DFT results

Al2O3 in R-3c, corundum-type structure, in biaxial tension in (11-20), equal strains in the plane, free along its normal by RPBE (remark: past the first instability in r2SCAN) -> average in-plane true stress at 10% biaxial strain 26.5 GPa, average in-plane true stress at 12% biaxial strain 26.8 GPa, average in-plane true stress at 14% biaxial strain 25.9 GPa
tetragonal tungsten disilicide in I4/mmm, C11b-type structure, isotropic in-plane tensile strain in (110), perpendicular lattice spacing optimized by r²SCAN -> average in-plane true stress at 0.8% biaxial strain 4.70 GPa, average in-plane true stress at 2% biaxial strain 11.0 GPa, average in-plane true stress at 4% biaxial strain 19.5 GPa, average in-plane true stress at 6% biaxial strain 25.9 GPa, average in-plane true stress at 8% biaxial strain 30.6 GPa
cubic silicon in Fd-3m, under equibiaxial tensile strain in the (111) plane, relaxed along the normal by RPBE -> average in-plane true stress at 24% biaxial strain 15.5 GPa
cubic cobalt disilicide in Fm-3m, fluorite structure, equibiaxial tensile strain in the (100) plane, relaxed along the plane normal by GGA-PBEsol (remark: past the first instability in r2SCAN) -> average in-plane true stress at 14% biaxial strain 27.1 GPa, average in-plane true stress at 16% biaxial strain 29.1 GPa, average in-plane true stress at 18% biaxial strain 30.6 GPa, average in-plane true stress at 20% biaxial strain 31.7 GPa, average in-plane true stress at 22% biaxial strain 32.4 GPa, average in-plane true stress at 24% biaxial strain 32.7 GPa
cubic indium phosphide in F-43m, under equibiaxial tensile strain in the (110) plane, relaxed along the normal by GGA-PBEsol -> average in-plane true stress at 0.8% biaxial strain 1.02 GPa, average in-plane true stress at 2% biaxial strain 2.49 GPa, average in-plane true stress at 4% biaxial strain 4.76 GPa, average in-plane true stress at 6% biaxial strain 6.74 GPa, average in-plane true stress at 8% biaxial strain 8.36 GPa, average in-plane true stress at 10% biaxial strain 9.64 GPa
hexagonal silicon nitride in P63/m, β-Si3N4 type, (10-10) biaxial tension with equal in-plane strains, zero stress along the plane normal by r²SCAN -> average in-plane true stress at 0.8% biaxial strain 3.99 GPa, average in-plane true stress at 2% biaxial strain 9.64 GPa, average in-plane true stress at 4% biaxial strain 18.2 GPa, average in-plane true stress at 6% biaxial strain 25.7 GPa, average in-plane true stress at 8% biaxial strain 32.2 GPa, average in-plane true stress at 10% biaxial strain 37.7 GPa
SiO2 in P3121, α-quartz structure, in biaxial tension in (11-20), equal strains in the plane, free along its normal by GGA-PBEsol -> average in-plane true stress at 5.2% biaxial strain 5.57 GPa, average in-plane true stress at 5.5% biaxial strain 6.07 GPa, average in-plane true stress at 6% biaxial strain 7.11 GPa, average in-plane true stress at 8% biaxial strain 11.1 GPa, average in-plane true stress at 10% biaxial strain 15.1 GPa, average in-plane true stress at 12% biaxial strain 19.0 GPa
orthorhombic titanium disilicide in Fddd, C54 structure, axes b < a < c, in biaxial tension in (001), equal strains in the plane, free along its normal by RPBE -> average in-plane true stress at 12% biaxial strain 18.0 GPa, average in-plane true stress at 14% biaxial strain 18.8 GPa, average in-plane true stress at 16% biaxial strain 19.1 GPa, average in-plane true stress at 18% biaxial strain 19.2 GPa, average in-plane true stress at 20% biaxial strain 19.0 GPa, average in-plane true stress at 22% biaxial strain 18.7 GPa